Task: estimate the B2GP-PLYP-D3(BJ)//ωB97X-D3(BJ) result for the gas-phase dissociation Ta(NEt)F3 → Ta(NEt)F2 + F (remark: not checked against measurements).
Answer: bond dissociation energy at 0 K 6.50 eV

Q: What does PBE0-D3(BJ)//ωB97X-D3(BJ) give for bond scission in a free Ir(SiH<sub>3</sub>)(CO)<sub>2</sub> molecule to form Ir(CO)<sub>2</sub> and SiH<sub>3</sub> (remark: not checked against measurements; includes a large, rough spin-orbit shift)?
A: The bond dissociation energy at 0 K is 2.81 eV.

Task: estimate the B2GP-PLYP-D3(BJ)//ωB97X-D3(BJ) result for the gas-phase dissociation GaCl3(C2H4) → GaCl3 + C2H4 (remark: not checked against measurements).
Answer: bond dissociation energy at 0 K 0.48 eV

Task: estimate the B2GP-PLYP-D3(BJ)//ωB97X-D3(BJ) result for the gas-phase dissociation TiCpH2 → TiCpH + H (remark: not checked against measurements).
Answer: bond dissociation energy at 0 K 2.37 eV

Q: What does r²SCAN-D4//ωB97X-D3(BJ) give for the gas-phase dissociation AlMe(NMe2)2 → AlMe(NMe2) + NMe2 (remark: not checked against measurements)?
A: The bond dissociation energy at 0 K is 3.59 eV.

Q: What does PBE0-D3(BJ)//ωB97X-D3(BJ) give for the gas-phase dissociation Rh(NH3) → Rh + NH3 (remark: not checked against measurements; a ground state's spin is unsure; an atom's spin-orbit lowering may be too small)?
A: The bond dissociation energy at 0 K is 0.76 eV.

Q: What does ωB97M-V//ωB97X-D3(BJ) give for the gas-phase dissociation SnH3Ph → SnH3 + Ph (remark: not checked against measurements)?
A: The bond dissociation energy at 0 K is 3.30 eV.

Task: estimate the B2GP-PLYP-D3(BJ)//ωB97X-D3(BJ) result for F atom loss from gaseous ZnFI to form ZnI (remark: not checked against measurements).
Answer: bond dissociation energy at 0 K 5.05 eV

Q: What does ωB97M-V//ωB97X-D3(BJ) give for the gas-phase dissociation EtC≡CEt → CH3CH2CC + C2H5 (parent molecule: 3-hexyne) (remark: not checked against measurements)?
A: The bond dissociation energy at 0 K is 5.42 eV.

Task: estimate the CCSD(T)//ωB97X-D3(BJ) result for bond scission in a free InBr<sub>3</sub>(C<sub>2</sub>H<sub>4</sub>) molecule to form InBr<sub>3</sub> and C<sub>2</sub>H<sub>4</sub> (remark: not checked against measurements).
Answer: bond dissociation energy at 0 K 0.50 eV

Q: What does PBE0-D3(BJ)//ωB97X-D3(BJ) give for the gas-phase dissociation HfCl2(OMe)2 → HfCl(OMe)2 + Cl (remark: not checked against measurements)?
A: The bond dissociation energy at 0 K is 5.27 eV.

Q: What does r²SCAN-D4//ωB97X-D3(BJ) give for the gas-phase dissociation TaF5(PMe3) → TaF5 + PMe3 (remark: not checked against measurements)?
A: The bond dissociation energy at 0 K is 1.26 eV.

Q: What does PBE0-D3(BJ)//ωB97X-D3(BJ) give for the gas-phase dissociation Ru(CO)2(N2) → Ru(CO)(N2) + CO (remark: not checked against measurements)?
A: The bond dissociation energy at 0 K is 1.80 eV.

Task: estimate the ωB97M-V//ωB97X-D3(BJ) result for the gas-phase dissociation FNO2 → FNO + O (remark: not checked against measurements).
Answer: bond dissociation energy at 0 K 2.86 eV

Task: estimate the B2GP-PLYP-D3(BJ)//ωB97X-D3(BJ) result for the gas-phase dissociation Mo(NtBu)2(NH2) → Mo(NtBu)2 + NH2 (remark: not checked against measurements; a ground state's spin is unsure).
Answer: bond dissociation energy at 0 K 4.15 eV

Task: estimate the PBE0-D3(BJ)//ωB97X-D3(BJ) result for bond scission in a free RuH<sub>2</sub>(PF<sub>3</sub>)<sub>3</sub> molecule to form RuH<sub>2</sub>(PF<sub>3</sub>)<sub>2</sub> and PF<sub>3</sub> (remark: not checked against measurements).
Answer: bond dissociation energy at 0 K 1.89 eV

Task: estimate the CCSD(T)//ωB97X-D3(BJ) result for H atom loss from gaseous CaH<sub>2</sub> to form CaH (remark: not checked against measurements).
Answer: bond dissociation energy at 0 K 2.60 eV

Task: estimate the PBE0-D3(BJ)//ωB97X-D3(BJ) result for the gas-phase dissociation tmeda → CH3NCH2CH2N(CH3)2 + CH3 (parent molecule: tetramethylethylenediamine) (remark: not checked against measurements).
Answer: bond dissociation energy at 0 K 3.12 eV

Q: What does PBE0-D3(BJ)//ωB97X-D3(BJ) give for bond scission in a free HfF<sub>4</sub>(AsH<sub>3</sub>) molecule to form HfF<sub>4</sub> and AsH<sub>3</sub> (remark: not checked against measurements)?
A: The bond dissociation energy at 0 K is 0.31 eV.

Q: What does B2GP-PLYP-D3(BJ)//ωB97X-D3(BJ) give for Br atom loss from gaseous RuBr(CO)<sub>2</sub> to form Ru(CO)<sub>2</sub> (remark: not checked against measurements)?
A: The bond dissociation energy at 0 K is 3.24 eV.

Task: estimate the ωB97M-V//ωB97X-D3(BJ) result for the vapor-phase elimination of atomic H from SnH₂(OH)₂ to give SnH(OH)₂ (remark: not checked against measurements).
Answer: bond dissociation energy at 0 K 3.08 eV

Q: What does B2GP-PLYP-D3(BJ)//ωB97X-D3(BJ) give for the gas-phase dissociation BCl(NH2)2 → BCl(NH2) + NH2 (remark: not checked against measurements)?
A: The bond dissociation energy at 0 K is 5.45 eV.

Q: What does CCSD(T)//ωB97X-D3(BJ) give for the gas-phase dissociation Si(nBu)F2 → Si(nBu)F + F (remark: not checked against measurements)?
A: The bond dissociation energy at 0 K is 5.18 eV.

Task: estimate the ωB97M-V//ωB97X-D3(BJ) result for Cl atom loss from gaseous CHF<sub>2</sub>Cl to form CHF<sub>2</sub> (remark: not checked against measurements).
Answer: bond dissociation energy at 0 K 3.71 eV

Q: What does r²SCAN-D4//ωB97X-D3(BJ) give for the gas-phase dissociation NtBu → (CH3)2CN + CH3 (parent molecule: tert-butylnitrene) (remark: not checked against measurements)?
A: The bond dissociation energy at 0 K is 0.61 eV.

Q: What does CCSD(T)//ωB97X-D3(BJ) give for the gas-phase dissociation CH2=NH → CH2 + NH (parent molecule: methanimine) (remark: not checked against measurements)?
A: The bond dissociation energy at 0 K is 6.68 eV.

Task: estimate the PBE0-D3(BJ)//ωB97X-D3(BJ) result for the vapor-phase elimination of atomic Cl from AlCl(OSiH₃) to give Al(OSiH₃) (remark: not checked against measurements).
Answer: bond dissociation energy at 0 K 3.07 eV

Task: estimate the PBE0-D3(BJ)//ωB97X-D3(BJ) result for the gas-phase dissociation AlH3(NMe3) → AlH3 + NMe3 (remark: not checked against measurements).
Answer: bond dissociation energy at 0 K 1.37 eV

Task: estimate the ωB97M-V//ωB97X-D3(BJ) result for the gas-phase dissociation GaMe2(OSiMe3) → GaMe(OSiMe3) + CH3 (remark: not checked against measurements).
Answer: bond dissociation energy at 0 K 3.19 eV

Task: estimate the ωB97M-V//ωB97X-D3(BJ) result for vapor-phase RhCl₂(OH) splitting into neutral RhCl₂ and OH fragments (remark: not checked against measurements; a ground state's spin is unsure).
Answer: bond dissociation energy at 0 K 2.09 eV

Task: estimate the B2GP-PLYP-D3(BJ)//ωB97X-D3(BJ) result for the gas-phase dissociation HNsBu2 → CH3CH2CH(CH3)NHC(CH3)CH2CH3 + H (parent molecule: di-sec-butylamine) (remark: not checked against measurements).
Answer: bond dissociation energy at 0 K 3.72 eV

Q: What does PBE0-D3(BJ)//ωB97X-D3(BJ) give for the gas-phase dissociation AlMe2(NEtMe) → AlMe2 + NEtMe (remark: not checked against measurements)?
A: The bond dissociation energy at 0 K is 3.81 eV.